{"compound": "ordered In0.75Al0.25N", "space_group": "No. 160", "method": "GGA-PBEsol", "volume [Å³ per atom]": 14}
{"compound": "chalcopyrite zinc germanium arsenide", "space_group": "No. 122", "system": "+2.4% biaxial strain in the (001) plane", "experiment": "unstrained ZnGeAs2 (chalcopyrite, I-42d): band gap = 1.15 eV (at Γ)", "method": "HSE", "calculated smallest direct gap [eV]": 0.700, "energy relative to the unstrained cell [meV/atom]": 8.640, "mean in-plane stress, positive in tension [GPa]": 2.450}
{"compound": "Ba2Sb2O5", "space_group": "P21/c", "method": "HSE", "calculated band gap [eV]": 2.7}
{"compound": "HfZr4VN6", "space_group": "No. 156", "method": "r²SCAN", "remark": "not the ground state; doubtful", "volume [Å³ per atom]": 11}
{"compound": "SnGe2C", "space_group": "No. 160", "system": "at 6 GPa", "method": "PET-OMat-S (machine-learned potential)", "volume [Å³ per atom]": 19}
{"compound": "Ca2Ag3AuIn2", "space_group": "P-4m2", "method": "MACE-MPA-0 (machine-learned potential)", "highest zone-centre vibration of the computed cell [cm⁻¹]": 182.4, "energy of mixing from CaAg2In and CaAu2In in the Fm-3m structure [meV/atom]": -4.818}
{"compound": "Zr3S4Te2", "space_group": "No. 164", "method": "HSE", "calculated band gap [eV]": 0.0}
{"compound": "ScZn3GaSe6", "space_group": "No. 160", "method": "HSE", "calculated band gap [eV]": 0.3}
{"compound": "Ga4BAs5", "space_group": "No. 119", "method": "GGA-PBEsol", "formation energy [eV per atom]": -0.1}
{"compound": "ordered YGa0.5Al0.5", "space_group": "No. 225", "method": "GGA-PBEsol", "density of states within about 0.2 eV of the Fermi level [states/eV per atom]": 0.398, "mean Fermi velocity [10⁵ m/s]": 4.631, "shear modulus (Hill average) [GPa]": 35.88, "Young's modulus (Hill average) [GPa]": 91.83, "elastic constant C11 [GPa]": 89.53, "elastic constant C12 [GPa]": 59.47}
{"compound": "Cu2CdGeSeSTe2", "space_group": "No. 8", "method": "optPBE-vdW", "formation energy [eV per atom]": -0.3}
{"compound": "monoclinic Ba2BiSbO6", "system": "+3% uniaxial strain along [100], other dimensions held", "method": "GGA-PBEsol", "remark": "without LO-TO splitting", "highest zone-center phonon [cm⁻¹]": 632}
{"compound": "ordered BaGa0.5Al0.5", "space_group": "No. 160", "method": "GGA-PBEsol", "bulk modulus [GPa]": 19}
{"compound": "ordered Hf0.75Zr0.25Se2", "space_group": "No. 164", "system": "at 4 GPa", "method": "r2SCAN+rVV10", "volume [Å³ per atom]": 23}
{"compound": "ordered Ga0.5Al0.5As", "space_group": "No. 156", "system": "+1.5% biaxial strain in the (0001) plane, other dimensions held", "method": "DD-RSH-CAM", "calculated smallest direct gap [eV]": 1.359}
{"compound": "Ta4N3", "space_group": "No. 139", "system": "+2.4% uniaxial strain along [001], other dimensions held", "method": "GGA-PBEsol", "remark": "without LO-TO splitting", "highest zone-center phonon [cm⁻¹]": 572}